Q: What does HSE06 hybrid DFT give for the (11-20) surface of Rb2NaAs [P63/mmc] (10.8 Å film)?
A: The electron affinity χ is 2.3 eV.

Task: estimate the mBEEF result for a slab cut parallel to the (110) plane of ScNaCs2H6 (about 9 Å thick, with I for the outermost H).
Answer: density of states within about 0.2 eV of the Fermi energy 0.344 states/eV per atom

Task: estimate the mBEEF result for monoclinic AgBrCl [Cm] (remark: doubtful: it includes the strain energy of another functional's geometry).
Answer: E_form -0.4 eV atom⁻¹

Q: What does r²SCAN+rVV10 give for an atomically thin sheet of monoclinic ordered PtS0.5Se1.5 [Pm] (2 layers) (remark: doubtful)?
A: The electron affinity χ is 5.0 eV.

Q: What does SevenNet-0 (machine-learned potential) give for the (010) surface of C54 TiGe2 [Fddd] (6.4 Å film)?
A: The surface energy is 0.8 J/m^2.

Q: What does HSE06 hybrid DFT give for monoclinic InBi2O4F [C2/m]?
A: The a-axis length is 10.71 Å, the lattice constant b is 3.419 Å, the c lattice constant is 6.840 Å, the volumetric mass density is 9.044 g/cm3, the average nearest-neighbor distance is 2.264 Å and the conventional-cell β is 115.4 deg.

Task: estimate the r2SCAN meta-GGA result for orthorhombic Al3Ti2 [Fmmm].
Answer: density of states within about 0.4 eV of the Fermi energy 0.646 states/eV per atom

Q: What does r²SCAN+rVV10 give for Nb4VC2N3 [P3m1]?
A: The density of states within about 0.4 eV of the Fermi energy is 0.477 states/eV per atom.

Task: estimate the r2SCAN meta-GGA result for tetragonal In9La2Ca [P4/mmm].
Answer: density of states within about 0.4 eV of the Fermi energy 0.485 states/eV per atom

Q: What does DFT (PBEsol) give for rhombohedral NiV2TiSi2 [R-3m]?
A: The lowest Γ-point phonon frequency excluding acoustic modes (imaginary reported as negative) is 153.8 cm-1.

Task: estimate the MACE-MPA-0+D3(BJ) (machine-learned potential) result for neutral S_Se (site 1 of 4) in trigonal TiHf2S2Se4 [P3m1] (36-atom cell, from the pure elements).
Answer: formation energy E_f -0.3 eV

Task: estimate the r2SCAN meta-GGA result for a (100) slab of tetragonal ZnNiRhHf [I-4m2] (8.1 Å film).
Answer: surface energy 2.1 J/m^2

Q: What does DFT (PBEsol) give for a (11-20) slab of trigonal ordered In0.75Al0.25As [P3m1] (8.4 Å film)?
A: The electron affinity χ is 3.9 eV.

Task: estimate the revM11 result for In5AlP5As [Pm].
Answer: calculated largest gap near E_F 5.818 eV and calculated electronic gap between occupied and empty levels 5.818 eV

Q: What does DFT (PBEsol) give for Al_Ga (site 2 of 5) in triclinic ordered In0.375Ga0.625As0.875Sb0.125 [P1] (1 in 10)?
A: The ΔE_sub is -0.2 eV.

Task: estimate the r2SCAN meta-GGA result for Nb_Co in rhombohedral CoPtO2 [R-3m] (1 in 7).
Answer: a-axis length 2.853 Å, c lattice constant 18.19 Å, mean dopant-site bond length (CN = 6) 2.007 Å and change in cell volume per atom 4.032 %